Task: estimate the rev-vdW-DF2 result for the band of the Si-O stretch of OH bonded to Si (mixed with the motion of the slab's own bonds; one mode per cell) at the reacting site after the step O-HfBr3* + H2S → O-HfBr2(SH)* + HBr (earlier: HfBr4 binds at O-H and loses Br as HBr) on α-cristobalite SiO2(101) with 4.9 single silanols per nm² (1.6 nm² cell) (remark: the product may have lower forms).
Answer: avg. bond length (stretching bonds) 1.628 Å